{"compound": "TiZrGe", "space_group": "Pmm2", "method": "SevenNet-0 (machine-learned potential)", "remark": "without LO-TO splitting", "maximum zone-center phonon frequency (no LO-TO splitting) [cm-1]": 240}
{"compound": "C₂CrTi", "space_group": "R3m", "method": "r2SCAN", "mass density [g/cc]": 5.586, "mean nearest-neighbor separation [angstrom]": 2.051, "lattice constant a [angstrom]": 2.916, "unit-cell edge length c [angstrom]": 15.00, "mean Cr-site bond distance (CN = 6) [angstrom]": 2.048}
{"compound": "AuCu₂PdPt", "space_group": "Cm", "system": "10 GPa", "method": "r2SCAN", "d_max from Pt to its first coordination shell [angstrom]": 2.749, "volumetric strain [%]": -4.707}
{"compound": "Cu2ZnAl2Se5", "space_group": "Cm", "method": "r2SCAN+SOC", "remark": "doubtful: it includes the strain energy of another functional's geometry", "E_f [eV per atom]": -0.76}
{"compound": "ordered Cd₀.₂Mg₀.₈S₀.₂Te₀.₈", "space_group": "Imm2", "method": "MACE-MPA-0 (machine-learned potential)", "E_f [eV per atom]": -0.88}
{"compound": "B₄NbZr", "space_group": "Pmma", "system": "(2,2) superlattice", "method": "r2SCAN", "bulk resistivity at room temperature [micro-ohm cm]": 14.1}
{"compound": "BaLa₂Mg₃", "space_group": "P4/mmm", "method": "HISS", "electronic DOS in a window of about ±0.2 eV centered on the Fermi energy [states/eV per atom]": 0.840}
{"compound": "Be₃Se₄Zn", "space_group": "P-43m", "system": "2.5 GPa", "method": "vdW-DF3-opt1", "lowest Γ-point phonon frequency excluding acoustic modes (imaginary reported as negative) [cm-1]": 97.18}
{"compound": "Ru₃Ta₂", "space_group": "I4/mmm", "method": "PBEsol", "electronic DOS in a window of about ±0.2 eV centered on the Fermi energy [states/eV per atom]": 0.721, "isotropically averaged Drude plasma energy [eV]": 2.676, "Drude plasma frequency for light polarized in the basal plane [eV]": 3.002, "intraband plasma energy for polarisation parallel to the c axis [eV]": 1.861, "orientation-averaged ρλ product [10⁻¹⁶ Ω m²]": 19.72, "ρλ figure of merit for basal-plane transport [10⁻¹⁶ Ω m²]": 15.73}
{"compound": "BaZrO₃ (BZO)", "space_group": "P6₃/mmc", "method": "PBEsol", "calculated lowest direct band-gap energy E_dir [eV]": 3.143, "observed": "BaZrO3 (cubic perovskite, Pm-3m): smallest direct gap = 5.3 eV (Gamma-Gamma)"}
{"compound": "Cu2In3", "space_group": "P-3m1", "method": "PET-OMAD-S (machine-learned potential)", "lowest Γ-point phonon frequency excluding acoustic modes (imaginary reported as negative) [cm-1]": 61.96}
{"compound": "AuGaSSe", "space_group": "P6₃mc", "method": "HSE06+D3(BJ)", "electronic DOS in a window of about ±0.2 eV centered on the Fermi energy [states/eV per atom]": 0.558}